Formula & Symmetry & Method & Remark & net magnetization [μ_B/atom] \\
\hline
Tm$_2$AgIn & P4/mmm & DFT-r2SCAN & 4f moments left out & 0.00 \\
Ar$_2$Hg & P$\bar{3}$m1 & r²SCAN+D4 & - & 0.00 \\
KCuAl$_2$SeS$_3$ & Ama2 & r²SCAN+rVV10 & - & 0.00 \\
Zn$_2$H$_3$(BF$_4$) & Cm & HSE06+D3 & - & 0.00 \\
ordered Sn$_{0.5}$Ge$_{0.5}$S & Pmn2$_1$ & r²SCAN+rVV10 & - & 0.00 \\
Lu2PtH2Se & R3m & r²SCAN+D3 & - & 0.00 \\
Ta$_6$BeSn$_2$ & P$\bar{6}$2m & DFT-r2SCAN & - & 0.00 \\
NaCoBeH$_6$ & P3m1 & DFT-PBEsol & - & 0.00 \\